Calculated properties

* a single Os adatom at an A step (with a square microfacet) of Os(0001): transition-state theory on RPBE with r²SCAN+rVV10's prefactor (remark: the same calculation in r2SCAN+rVV10 missed its lab check on barriers; the prefactor is assumed, and may be tenfold off) k_ex,down per path (T = 25 °C) 5.1e-05 s⁻¹, k_ex,down per path (T = 100 °C) 0.13 s⁻¹, k_ex,down per path (T = 250 °C) 930 s⁻¹, k_ex,down per path (T = 400 °C) 130000 s⁻¹
* oxygen vacancy point defect in non-crystalline InGaZnO4, N = 168 atoms, sample 8, E_F − E_CBM = 0, with respect to ½O2: HISS (remark: a learned potential made the glass; not checked against measurements; corrected for the glass's own relaxation; a lower path may be missing) formation energy of the most stable site plus percolation barrier for migration, charge +2 4.71 eV
* bare ruthenium(0001), methoxo(methyl)bis(methylcyclopentadienyl)hafnium adsorbed on a full inhibitor layer of (dimethylamino)trimethylsilane (bound by SiMe3(NMe2) → SiC5H14N* + ½ H2; 1.9 per nm²), supercell area of 1.57 nm²: transition-state theory on optB88-vdW//r²SCAN+rVV10 (remark: not checked against measurements; with estimated vibrations) lg(k_des/s⁻¹), molecular desorption, T = 150 °C 10.0, lg(k_des/s⁻¹), molecular desorption, T = 250 °C 11.7, lg(k_des/s⁻¹), molecular desorption, T = 350 °C 12.8
* Yb-doped wurtzite GaN with Yb on 16.7% of cation sites, stress-free, one Ga40Yb8N48 SQS, homogeneous ferroelectric reversal along the path through the layered-hexagonal nonpolar reference: GGA-PBEsol (remark: not checked against measurements) switching barrier E_b 330.1 meV per formula unit, E_reversed − E_initial (dopants fixed in place) 1.6 meV per formula unit, P_s along c (ΔP/2) 122.2 μC/cm2